Simulation summary

Calculations on RuAl (CsCl prototype), Σ3 (112)[1$\bar{1}$0] symmetric tilt grain boundary, Mn on Al site (one Al atom replaced by solute per 0.87 nm² of GB, 1.4 Å from the boundary plane) with r2SCAN meta-GGA (remark: not checked against measurements; the host has moments that may be an artifact) yield an E$_{seg}$ relative to a substitutional site in bulk RuAl (negative if bound) of 0.01 eV.